DFT results

## second intermediate in the aqueous cleavage of the Si-O bond of Si-OH at a corner of the cage Si4O6, whose other corners bear H (a cluster model of SiO2) by HF2⁻, 3 further explicit waters, etchant at 1 mol/L, associative path; at this point: adduct
ωB97M-V/SMD//B3LYP-D4 results
Si-O Wiberg bond order (bond to the leaving group): 0.49
intrinsic atomic orbital charge on the central Si: 1.85 e
intrinsic atomic orbital charge on the leaving O: -0.77 e
Si-F Wiberg bond order (new bond): 0.51

## the first transition state in the aqueous cleavage of the Si-O bond of Si(OSiH3)2F-OSiH3 (a cluster model of SiO2) by H2SO4, 3 further explicit waters, etchant at 1 mol/L, its parts already together, associative path; at this point: Si-O forms
ωB97M-V/SMD//B3LYP-D4 results
Si-O Wiberg bond order (bond to the leaving group): 0.70
intrinsic atomic orbital charge on the central Si: 1.93 e
intrinsic atomic orbital charge on the leaving O: -1.00 e
Si-O Wiberg bond order (forming bond): 0.24

## the first transition state in the aqueous cleavage of the Si-O bond of Si(OH)F2-OH by HF, 3 further explicit waters, etchant at 1 mol/L, associative path; at this point: Si-F forms and H transfer
ωB97M-V/SMD//B3LYP-D4 results
Si-O Wiberg bond order (bond to the leaving group): 0.80
intrinsic atomic orbital charge on the central Si: 2.02 e
intrinsic atomic orbital charge on the leaving O: -0.93 e
Si-F Wiberg bond order (forming bond): 0.19

## the second intermediate in the aqueous cleavage of the Si-O bond of Si(OH)2F-OSi(OH)3 (a cluster model of SiO2) by HF with acetic acid, 3 further explicit waters, etchant at 1 mol/L, its parts already together, associative path; at this point: adduct
ωB97M-V/SMD//B3LYP-D4 results
Si-O Wiberg bond order (bond to the leaving group): 0.37
intrinsic atomic orbital charge on the central Si: 1.99 e
intrinsic atomic orbital charge on the leaving O: -0.85 e

## second intermediate in the aqueous cleavage of the Si-O bond of SiF3-OSi(OH)3 (a cluster model of SiO2) by HF with HCl, 3 further explicit waters, etchant at 1 mol/L, its parts already together, associative path; at this point: adduct
ωB97M-V/SMD//B3LYP-D4 results
Si-O Wiberg bond order (bond to the leaving group): 0.53
intrinsic atomic orbital charge on the central Si: 1.98 e
intrinsic atomic orbital charge on the leaving O: -0.98 e

## second intermediate in the aqueous cleavage of the Si-O bond of SiF3-OSiH3 (a cluster model of SiO2) by two HF, 3 further explicit waters, etchant at 1 mol/L, its parts already together, associative path; at this point: adduct
ωB97M-V/SMD//B3LYP-D4 results
Si-O Wiberg bond order (bond to the leaving group): 0.37
intrinsic atomic orbital charge on the central Si: 2.01 e
intrinsic atomic orbital charge on the leaving O: -0.83 e

## the intermediate in the aqueous cleavage of the Si-O bond of Si(CH3)2(OH)-OSiH3 (a cluster model of a low-k organosilicate) by water (helped by H3PO4), 3 further explicit waters, etchant at 1 mol/L, associative path; at this point: adduct
ωB97M-V/SMD//B3LYP-D4 results
Si-O Wiberg bond order (bond to the leaving group): 0.26
intrinsic atomic orbital charge on the central Si: 1.65 e
intrinsic atomic orbital charge on the leaving O: -0.85 e

## first transition state in the aqueous cleavage of the Si-O bond of Si(OH)3-OSi(OH)3 (a cluster model of SiO2) by water (helped by F⁻), 3 further explicit waters, etchant at 1 mol/L, associative path; at this point: Si-O forms and H transfer
ωB97M-V/SMD//B3LYP-D4 results
Si-O Wiberg bond order (bond to the leaving group): 0.65
intrinsic atomic orbital charge on the central Si: 1.87 e
intrinsic atomic orbital charge on the leaving O: -1.04 e
Si-O Wiberg bond order (forming bond): 0.47

## aqueous Si(OH)F2-OH, before any attack on the bond shown by the dash
ωB97M-V/SMD//B3LYP-D4 results
Si-O Wiberg bond order (bond to the leaving group): 0.80
intrinsic atomic orbital charge on the central Si: 2.09 e
intrinsic atomic orbital charge on the leaving O: -0.91 e
HOMO energy: -12.436 eV
LUMO energy (may be a diffuse state): 0.574 eV

## first transition state in the aqueous cleavage of the Si-O bond of Si(SiH3)3-OH (a cluster model of silicon) by HF, 3 further explicit waters, etchant at 1 mol/L, associative path; at this point: Si-F forms and 2 H transfers
ωB97M-V/SMD//B3LYP-D4 results
Si-O Wiberg bond order (bond to the leaving group): 0.68
intrinsic atomic orbital charge on the central Si: 0.63 e
intrinsic atomic orbital charge on the leaving O: -0.86 e
Si-F Wiberg bond order (forming bond): 0.20

## the intermediate in the aqueous cleavage of the Si-O bond of Si(OH)3-OSi(OH)3 (a cluster model of SiO2) by HF2⁻, no further explicit waters, etchant at 1 mol/L, associative path; at this point: adduct
ωB97M-V/SMD//B3LYP-D4 results
Si-O Wiberg bond order (bond to the leaving group): 0.56
intrinsic atomic orbital charge on the central Si: 1.93 e
intrinsic atomic orbital charge on the leaving O: -1.05 e
Si-F Wiberg bond order (new bond): 0.48

## the first transition state in the aqueous cleavage of the Si-O bond of Si((CH2)3NH2)(OH)2-OSiH3 (a cluster model of a low-k film or a silane's monolayer) by water, 3 further explicit waters, in pure water, associative path; at this point: Si-O forms
ωB97M-V/SMD//B3LYP-D4 results
Si-O Wiberg bond order (bond to the leaving group): 0.63
intrinsic atomic orbital charge on the central Si: 1.77 e
intrinsic atomic orbital charge on the leaving O: -1.03 e
Si-O Wiberg bond order (forming bond): 0.24

## the second intermediate in the aqueous cleavage of the Si-O bond of Si(OH)2F-OSiH3 (a cluster model of SiO2) by HF with H3O⁺, 3 further explicit waters, etchant at 1 mol/L, its parts already together, associative path; at this point: adduct
ωB97M-V/SMD//B3LYP-D4 results
Si-O Wiberg bond order (bond to the leaving group): 0.40
intrinsic atomic orbital charge on the central Si: 1.99 e
intrinsic atomic orbital charge on the leaving O: -0.85 e

## 1st intermediate of aq. Si-O cleavage by HF (Si(OSiH3)(OH)F-OSiH3, cluster model for SiO2), 3 further explicit waters, etchant at 1 mol/L, associative path; at this point: adduct
ωB97M-V/SMD//B3LYP-D4 results
Si-O Wiberg bond order (bond to the leaving group): 0.69
intrinsic atomic orbital charge on the central Si: 1.95 e
intrinsic atomic orbital charge on the leaving O: -1.02 e

## the second intermediate in the aqueous cleavage of the Si-O bond of Si(CH3)(OH)2-OH (a cluster model of a low-k organosilicate) by HF, 3 further explicit waters, etchant at 1 mol/L, associative path; at this point: adduct
ωB97M-V/SMD//B3LYP-D4 results
Si-O Wiberg bond order (bond to the leaving group): 0.70
intrinsic atomic orbital charge on the central Si: 1.84 e
intrinsic atomic orbital charge on the leaving O: -0.88 e
Si-F Wiberg bond order (new bond): 0.51

## first intermediate in the aqueous cleavage of the Si-O bond of Si(NH2)3-OSiH3 (a cluster model of silicon oxynitride) by water (helped by H3PO4), 3 further explicit waters, etchant at 1 mol/L, associative path; at this point: adduct
ωB97M-V/SMD//B3LYP-D4 results
Si-O Wiberg bond order (bond to the leaving group): 0.63
intrinsic atomic orbital charge on the central Si: 1.76 e
intrinsic atomic orbital charge on the leaving O: -1.00 e

## the second intermediate in the aqueous cleavage of the Si-O bond of Si(NH2)(OH)2-OSiH3 (a cluster model of silicon oxynitride) by water (helped by H3PO4), 3 further explicit waters, etchant at 1 mol/L, associative path; at this point: adduct
ωB97M-V/SMD//B3LYP-D4 results
Si-O Wiberg bond order (bond to the leaving group): 0.57
intrinsic atomic orbital charge on the central Si: 1.85 e
intrinsic atomic orbital charge on the leaving O: -1.01 e

## second transition state in the aqueous cleavage of the Si-O bond of Si(OSi(OH)3)2(OH)-OSi(OH)3 (a cluster model of SiO2) by HF with H3O⁺, 3 further explicit waters, etchant at 1 mol/L, its parts already together, associative path; at this point: Si-O breaks and H transfer
ωB97M-V/SMD//B3LYP-D4 results
Si-O Wiberg bond order (bond to the leaving group): 0.43
intrinsic atomic orbital charge on the central Si: 1.92 e
intrinsic atomic orbital charge on the leaving O: -0.95 e

## the second transition state in the aqueous cleavage of the Si-O bond of SiF3-OSi(OH)3 (a cluster model of SiO2) by HF with H3PO4, 3 further explicit waters, etchant at 1 mol/L, its parts already together, associative path; at this point: Si-O forms
ωB97M-V/SMD//B3LYP-D4 results
Si-O Wiberg bond order (bond to the leaving group): 0.62
intrinsic atomic orbital charge on the central Si: 2.04 e
intrinsic atomic orbital charge on the leaving O: -1.01 e
Si-O Wiberg bond order (forming bond): 0.06

## the intermediate in the aqueous cleavage of the Si-O bond of Si(OH)3-OPO(OH)2 (a cluster model of phosphosilicate glass) by HF2⁻, 3 further explicit waters, etchant at 1 mol/L, associative path; at this point: adduct
ωB97M-V/SMD//B3LYP-D4 results
Si-O Wiberg bond order (bond to the leaving group): 0.48
intrinsic atomic orbital charge on the central Si: 1.92 e
intrinsic atomic orbital charge on the leaving O: -0.98 e
Si-F Wiberg bond order (new bond): 0.49

## the third transition state in the aqueous cleavage of the Si-O bond of SiF3-OSi(OH)3 (a cluster model of SiO2) by F⁻ with NH4⁺, 3 further explicit waters, etchant at 1 mol/L, its parts already together, associative path; at this point: 2 H transfers
ωB97M-V/SMD//B3LYP-D4 results
Si-O Wiberg bond order (bond to the leaving group): 0.48
intrinsic atomic orbital charge on the central Si: 1.95 e
intrinsic atomic orbital charge on the leaving O: -1.00 e

## second transition state in the aqueous cleavage of the Si-O bond of Si(CH3)(OH)2-OSiH3 (a cluster model of a low-k organosilicate) by water (helped by NH4⁺), 3 further explicit waters, etchant at 1 mol/L, associative path; at this point: Si-O breaks and 2 H transfers
ωB97M-V/SMD//B3LYP-D4 results
Si-O Wiberg bond order (bond to the leaving group): 0.46
intrinsic atomic orbital charge on the central Si: 1.77 e
intrinsic atomic orbital charge on the leaving O: -1.00 e

## the first intermediate in the aqueous cleavage of the Si-O bond of Si(OH)3-OH by H3PO4, 3 further explicit waters, etchant at 1 mol/L, associative path; at this point: adduct
ωB97M-V/SMD//B3LYP-D4 results
Si-O Wiberg bond order (bond to the leaving group): 0.72
intrinsic atomic orbital charge on the central Si: 1.88 e
intrinsic atomic orbital charge on the leaving O: -0.92 e

## first transition state in the aqueous cleavage of the Si-O bond of C6H18O3Si3 (SMILES C[Si]1(C)O[Si](C)(C)[O:2][Si:1](C)(C)O1, between its mapped atoms) by OH⁻, 3 further explicit waters, etchant at 1 mol/L, associative path; at this point: Si-O forms
ωB97M-V/SMD//B3LYP-D4 results
Si-O Wiberg bond order (bond to the leaving group): 0.71
intrinsic atomic orbital charge on the central Si: 1.67 e
intrinsic atomic orbital charge on the leaving O: -0.99 e
Si-O Wiberg bond order (forming bond): 0.18

## fourth transition state in the aqueous cleavage of the Si-O bond of Si(OSi(OH)3)(OH)2-OSi(OH)3 (a cluster model of SiO2) by HF with H3O⁺, 3 further explicit waters, etchant at 1 mol/L, its parts already together, associative path; at this point: Si-O breaks
ωB97M-V/SMD//B3LYP-D4 results
Si-O Wiberg bond order (bond to the leaving group): 0.20
intrinsic atomic orbital charge on the central Si: 1.98 e
intrinsic atomic orbital charge on the leaving O: -0.87 e

## the third transition state in the aqueous cleavage of the Si-O bond of SiF3-OH by acid hydrolysis with H3O⁺, 3 further explicit waters, etchant at 1 mol/L, associative path; at this point: Si-O breaks
ωB97M-V/SMD//B3LYP-D4 results
Si-O Wiberg bond order (bond to the leaving group): 0.23
intrinsic atomic orbital charge on the central Si: 2.08 e
intrinsic atomic orbital charge on the leaving O: -0.69 e

## third transition state in the aqueous cleavage of the Si-O bond of SiH3-OSiH3 (a cluster model of hydrogen silsesquioxane) by acid hydrolysis with H3O⁺, 3 further explicit waters, etchant at 1 mol/L, associative path; at this point: Si-O breaks and H transfer
ωB97M-V/SMD//B3LYP-D4 results
Si-O Wiberg bond order (bond to the leaving group): 0.24
intrinsic atomic orbital charge on the central Si: 0.98 e
intrinsic atomic orbital charge on the leaving O: -0.86 e

## the third transition state in the aqueous cleavage of the Si-O bond of Si(OSiH3)2Cl-OSiH3 (a cluster model of SiO2) by HF2⁻, 3 further explicit waters, etchant at 1 mol/L, associative path; at this point: Si-O breaks
ωB97M-V/SMD//B3LYP-D4 results
Si-O Wiberg bond order (bond to the leaving group): 0.19
intrinsic atomic orbital charge on the central Si: 1.81 e
intrinsic atomic orbital charge on the leaving O: -0.87 e

## first transition state in the aqueous cleavage of the Si-O bond of Si(OH)3-OSn(OH)3 (a cluster model of a silicate of Sn) by HF with H3O⁺, 3 further explicit waters, etchant at 1 mol/L, its parts already together, associative path; at this point: Si-F forms and H transfer
ωB97M-V/SMD//B3LYP-D4 results
Si-O Wiberg bond order (bond to the leaving group): 0.74
intrinsic atomic orbital charge on the central Si: 1.89 e
intrinsic atomic orbital charge on the leaving O: -1.03 e
Si-F Wiberg bond order (forming bond): 0.28

## first intermediate in the aqueous cleavage of the Si-O bond of Si(OH)2(O⁻)-OSiH3 (a cluster model of SiO2 in an alkali) by water (helped by H3PO4), 3 further explicit waters, etchant at 1 mol/L, associative path; at this point: adduct
ωB97M-V/SMD//B3LYP-D4 results
Si-O Wiberg bond order (bond to the leaving group): 0.60
intrinsic atomic orbital charge on the central Si: 1.88 e
intrinsic atomic orbital charge on the leaving O: -1.04 e

## third transition state of the Si-O bond rupture mechanism in the wet etching of SiO2 by aqueous NH2O⁻ (cluster model Si(OSiH3)2(OH)-OSiH3), 3 further explicit waters, etchant at 1 mol/L, associative path; at this point: Si-O breaks and H transfer
ωB97M-V/SMD//B3LYP-D4 results
Si-O Wiberg bond order (bond to the leaving group): 0.56
intrinsic atomic orbital charge on the central Si: 1.78 e
intrinsic atomic orbital charge on the leaving O: -1.02 e

## third transition state in the aqueous cleavage of the Si-O bond of Si(OH)3-OCH3 (a cluster model of deposited SiO2) by water, 3 further explicit waters, in pure water, associative path; at this point: Si-O breaks
ωB97M-V/SMD//B3LYP-D4 results
Si-O Wiberg bond order (bond to the leaving group): 0.18
intrinsic atomic orbital charge on the central Si: 1.92 e
intrinsic atomic orbital charge on the leaving O: -0.60 e